Computed values

At the DFT-r2SCAN level, cubic CoS2 in Pa-3, no. 205 shows a bulk modulus B_0 of 117 GPa. Experimentally, it has a bulk modulus of 118.3 GPa (cattierite, single crystal, linear P-V fit to 3.6 GPa, static compression).